First-principles data

According to r²SCAN+rVV10, KLaS4 in P4/nbm, No. 125 has a m_e* (∥ ab) of 0.48 m_0 and an electron mass parallel to the c-axis of 6.9 m_0.
At the DFT (r2SCAN) level, Pd7SnSe2 in I4/mmm, No. 139 shows a L* of 77, a colour parameter a* of 3, a CIE 1976 b* coordinate of 5 and a CIELAB chroma C* of 6.
At the hybrid DFT (HSE06) level, K2Zn(SeO3)2 in R-3m, No. 166 shows a computed E_gap of 5.96 eV.
At the r²SCAN+rVV10 level, NaBiTe2 in R-3m, No. 166 shows an atomic volume of 32.3 Å³/atom.